[r2SCAN meta-GGA] tetragonal Sc2MgPt4Al intermetallic [#123]: 400–700 nm absorption cross section per volume of a sphere in water in the small-particle limit = 29 μm²/μm³, 700–1350 nm absorption cross section per volume of a sphere in water in the small-particle limit = 2.6 μm²/μm³
[r2SCAN meta-GGA] tetragonal ZrNi2Rh intermetallic [#123]: 400–700 nm absorption cross section per volume of a sphere in water in the small-particle limit = 7.0 μm²/μm³, 700–1350 nm absorption cross section per volume of a sphere in water in the small-particle limit = 2.9 μm²/μm³
[r2SCAN meta-GGA] tetragonal BaAg2In2 intermetallic [#139]: 400–700 nm absorption cross section per volume of a sphere in water in the small-particle limit = 25 μm²/μm³, 700–1350 nm absorption cross section per volume of a sphere in water in the small-particle limit = 4.4 μm²/μm³
[r2SCAN meta-GGA] tetragonal lanthanum iridium platinum phosphide (La2Ir2Pt2P3) [#119]: 400–700 nm absorption cross section per volume of a sphere in water in the small-particle limit = 11 μm²/μm³, 700–1350 nm absorption cross section per volume of a sphere in water in the small-particle limit = 3.9 μm²/μm³
[r2SCAN meta-GGA] orthorhombic Ti2VAl intermetallic [#63]: 400–700 nm absorption cross section per volume of a sphere in water in the small-particle limit = 11 μm²/μm³, 700–1350 nm absorption cross section per volume of a sphere in water in the small-particle limit = 4.0 μm²/μm³
[r2SCAN meta-GGA] tetragonal Y2PdAg intermetallic [#123]: 400–700 nm absorption cross section per volume of a sphere in water in the small-particle limit = 34 μm²/μm³, 700–1350 nm absorption cross section per volume of a sphere in water in the small-particle limit = 8.5 μm²/μm³
[r2SCAN meta-GGA] La4PdZn [F-43m]: 400–700 nm absorption cross section per volume of a sphere in water in the small-particle limit = 21 μm²/μm³, 700–1350 nm absorption cross section per volume of a sphere in water in the small-particle limit = 3.5 μm²/μm³
[r2SCAN meta-GGA] hexagonal Mg6RuGa2 intermetallic [#189]: 400–700 nm absorption cross section per volume of a sphere in water in the small-particle limit = 12 μm²/μm³, 700–1350 nm absorption cross section per volume of a sphere in water in the small-particle limit = 3.2 μm²/μm³
[r2SCAN meta-GGA] hexagonal YSc3 intermetallic [#187]: 400–700 nm absorption cross section per volume of a sphere in water in the small-particle limit = 19 μm²/μm³, 700–1350 nm absorption cross section per volume of a sphere in water in the small-particle limit = 5.7 μm²/μm³
[r2SCAN meta-GGA] orthorhombic MgTaIr2 intermetallic [#47]: 400–700 nm absorption cross section per volume of a sphere in water in the small-particle limit = 12 μm²/μm³, 700–1350 nm absorption cross section per volume of a sphere in water in the small-particle limit = 5.4 μm²/μm³
[r2SCAN meta-GGA] W4Fe3 [P6/mmm]: 400–700 nm absorption cross section per volume of a sphere in water in the small-particle limit = 11 μm²/μm³, 700–1350 nm absorption cross section per volume of a sphere in water in the small-particle limit = 3.1 μm²/μm³
[r2SCAN meta-GGA] orthorhombic calcium nickel phosphide (Ca3NiP4) [#71]: 400–700 nm absorption cross section per volume of a sphere in water in the small-particle limit = 9.8 μm²/μm³, 700–1350 nm absorption cross section per volume of a sphere in water in the small-particle limit = 2.6 μm²/μm³
[r2SCAN meta-GGA] tetragonal Sc3IrGa2 intermetallic [#123]: 400–700 nm absorption cross section per volume of a sphere in water in the small-particle limit = 15 μm²/μm³, 700–1350 nm absorption cross section per volume of a sphere in water in the small-particle limit = 3.8 μm²/μm³
[r2SCAN meta-GGA] hexagonal vanadium iridium gallium carbide (V4IrGaC2) [#187]: 400–700 nm absorption cross section per volume of a sphere in water in the small-particle limit = 11 μm²/μm³, 700–1350 nm absorption cross section per volume of a sphere in water in the small-particle limit = 3.1 μm²/μm³
[r2SCAN meta-GGA] monoclinic Zr4CS [#12]: 400–700 nm absorption cross section per volume of a sphere in water in the small-particle limit = 16 μm²/μm³, 700–1350 nm absorption cross section per volume of a sphere in water in the small-particle limit = 5.3 μm²/μm³
[r2SCAN meta-GGA] In8Ga6Sn [R-3]: 400–700 nm absorption cross section per volume of a sphere in water in the small-particle limit = 5.0 μm²/μm³, 700–1350 nm absorption cross section per volume of a sphere in water in the small-particle limit = 1.3 μm²/μm³
[r2SCAN meta-GGA] monoclinic Cu2AuAl2 intermetallic [#12]: 400–700 nm absorption cross section per volume of a sphere in water in the small-particle limit = 14 μm²/μm³, 700–1350 nm absorption cross section per volume of a sphere in water in the small-particle limit = 3.7 μm²/μm³
[r2SCAN meta-GGA] Ra5Al5Pb [P-6m2]: 400–700 nm absorption cross section per volume of a sphere in water in the small-particle limit = 15 μm²/μm³, 700–1350 nm absorption cross section per volume of a sphere in water in the small-particle limit = 4.0 μm²/μm³
[r2SCAN meta-GGA] monoclinic PtAu3In2 intermetallic [#12]: 400–700 nm absorption cross section per volume of a sphere in water in the small-particle limit = 21 μm²/μm³, 700–1350 nm absorption cross section per volume of a sphere in water in the small-particle limit = 2.6 μm²/μm³
[r2SCAN meta-GGA] monoclinic NaCuZrTe2S [#12]: 400–700 nm absorption cross section per volume of a sphere in water in the small-particle limit = 15 μm²/μm³, 700–1350 nm absorption cross section per volume of a sphere in water in the small-particle limit = 3.1 μm²/μm³
[r2SCAN meta-GGA] tetragonal yttrium scandium aluminum carbide (Y2ScAlC) [#123]: 400–700 nm absorption cross section per volume of a sphere in water in the small-particle limit = 13 μm²/μm³, 700–1350 nm absorption cross section per volume of a sphere in water in the small-particle limit = 4.6 μm²/μm³
[r2SCAN meta-GGA] tetragonal strontium palladium zinc antimonide (Sr2Pd4ZnSb3) [#115]: 400–700 nm absorption cross section per volume of a sphere in water in the small-particle limit = 31 μm²/μm³, 700–1350 nm absorption cross section per volume of a sphere in water in the small-particle limit = 7.2 μm²/μm³
[r2SCAN meta-GGA] tetragonal titanium rhodium arsenide (TiRh5As) [#123]: 400–700 nm absorption cross section per volume of a sphere in water in the small-particle limit = 7.1 μm²/μm³, 700–1350 nm absorption cross section per volume of a sphere in water in the small-particle limit = 4.4 μm²/μm³
[r2SCAN meta-GGA] tetragonal Au7ZnAl2 intermetallic [#139]: 400–700 nm absorption cross section per volume of a sphere in water in the small-particle limit = 20 μm²/μm³, 700–1350 nm absorption cross section per volume of a sphere in water in the small-particle limit = 1.3 μm²/μm³
[r2SCAN meta-GGA] tetragonal Ca4Zn intermetallic [#139]: 400–700 nm absorption cross section per volume of a sphere in water in the small-particle limit = 63 μm²/μm³, 700–1350 nm absorption cross section per volume of a sphere in water in the small-particle limit = 5.4 μm²/μm³
[r2SCAN meta-GGA] tetragonal BaMgGaSn2 intermetallic [#119]: 400–700 nm absorption cross section per volume of a sphere in water in the small-particle limit = 13 μm²/μm³, 700–1350 nm absorption cross section per volume of a sphere in water in the small-particle limit = 5.4 μm²/μm³
[r2SCAN meta-GGA] tetragonal MgPdPtZn intermetallic [#119]: 400–700 nm absorption cross section per volume of a sphere in water in the small-particle limit = 23 μm²/μm³, 700–1350 nm absorption cross section per volume of a sphere in water in the small-particle limit = 4.4 μm²/μm³
[r2SCAN meta-GGA] CaNiRh2Ga4 [R-3m]: 400–700 nm absorption cross section per volume of a sphere in water in the small-particle limit = 24 μm²/μm³, 700–1350 nm absorption cross section per volume of a sphere in water in the small-particle limit = 5.2 μm²/μm³
[r²SCAN+U] cubic barium cerium iron oxide (Ba2CeFeO6) [#225]: 400–700 nm absorption cross section per volume of a sphere in water in the small-particle limit = 5.6 μm²/μm³, 700–1350 nm absorption cross section per volume of a sphere in water in the small-particle limit = 6.3 μm²/μm³
[r2SCAN meta-GGA] orthorhombic Sc6Ni2In intermetallic [#71]: 400–700 nm absorption cross section per volume of a sphere in water in the small-particle limit = 18 μm²/μm³, 700–1350 nm absorption cross section per volume of a sphere in water in the small-particle limit = 5.0 μm²/μm³
[r²SCAN+rVV10] cubic calcium lanthanum selenide (CaLa3Se4) [#221]: 400–700 nm absorption cross section per volume of a sphere in water in the small-particle limit = 21 μm²/μm³, 700–1350 nm absorption cross section per volume of a sphere in water in the small-particle limit = 29 μm²/μm³
[r2SCAN meta-GGA] tetragonal FeNi4 intermetallic [#87]: 400–700 nm absorption cross section per volume of a sphere in water in the small-particle limit = 12 μm²/μm³, 700–1350 nm absorption cross section per volume of a sphere in water in the small-particle limit = 3.9 μm²/μm³